Computed values

* digallium pentatelluride (I4/m): r²SCAN+rVV10 weighted surface energy γ̄ (Wulff shape) 0.38 J m-2, largest {hkl} Wulff area fraction 27 %, particle flatness (Wulff model) 1, particle elongation (Gibbs–Wulff construction) 1.36, sphericity (Wulff construction) 0.94, E$_{form}$ (5 nm NP) -0.193 eV per atom